hybrid DFT (HSE06) run on missing oxygen atom with 2 added fluorine atoms near the interface of o-Hf0.5Zr0.5O2(100) on a-SiO2, within non-crystalline SiO2, 5.7 Å from interface no. 1 (remark: one site in one model; not checked against measurements) finished: binding energy (positive if bound) relative to 2 separate atoms of interstitial F 5.9 Å into the amorphous SiO2 (Fermi level at the CBM of orthorhombic Hf0.5Zr0.5O2) = 1.77 eV